Simulation summary

Calculations on nickel monosilicide (NiSi) (Pnma, orthorhombic) (stoichiometric crystal) with PBEsol + transition-state theory with r2SCAN vibrations (remark: the same calculation in r2SCAN missed its lab check on diffusion in compounds; a lower path may exist) yield an Arrhenius activation energy of the a-axis net-transport diffusion coefficient (not the tracer one) of Ni at 300 °C of 3.36 eV, a log10 D_Ni (cm²/s) at 100 °C, ∥ a, net transport, not tracer of -45.8, a log10 D_Ni (cm²/s) at 300 °C, ∥ a, net transport, not tracer of -29.9 and a log10 D_Ni (cm²/s) at 400 °C, ∥ a, net transport, not tracer of -25.5.
Calculations on the Va<sub>N</sub> defect in 2H-aluminum nitride (in its lowest form at each charge) with r2SCAN (remark: not checked against measurements) yield a lowest eigenvalue of the elastic dipole tensor in charge state 0 (positive for lattice expansion) of -3.7 eV, a median of the three elastic dipole tensor eigenvalues for the defect with charge 0 (positive when the crystal tends to expand) of -2.3 eV and a largest eigenvalue of the defect force-dipole tensor at charge 0 (positive when the defect expands the lattice) of 5.1 eV.